Within PBEsol, Fe3InAl2 (P4/mmm) is found to have a net magnetic moment of 0.69 μB/atom.
Within PBEsol, Nb$_2$WHfC$_4$ (No. 47) (remark: without LO-TO splitting) is found to have a highest zone-center phonon frequency of 671 cm-1.
Within PBEsol, Al$_3$CuTi (No. 156) is found to have a resistivity times mean free path, ρλ (in the basal plane) of 17.19 10⁻¹⁶ Ω m², a resistivity times mean free path, ρλ (along c) of 6.942 10⁻¹⁶ Ω m², a Poisson's ratio (Hill average) of 0.290, a longitudinal speed of sound in a polycrystal of 6.527 km/s, a transverse speed of sound in a polycrystal of 3.552 km/s and an elastic Debye temperature of 466.1 K.
Nb3Ru4Ag (I4/mmm) (on the lattice of Nb3Ru4Cu) was studied in HISS, where its density of states within about 0.2 eV of the Fermi level equals 0.139 states/eV per atom.